DFT results

Cu2MgAl3PS5 in #81, carriers: both by HSE06 with spin-orbit coupling where it matters, averaged at 300 K, over all directions -> average effective mass of holes with the HSE06 hybrid functional 2.08 m_e
Li11CuMo6O24 in #1, carriers: holes by HSE06 with spin-orbit coupling where it matters, averaged at 300 K, over all directions (remark: or more) -> average effective mass of holes with the HSE06 hybrid functional 50.00 m_e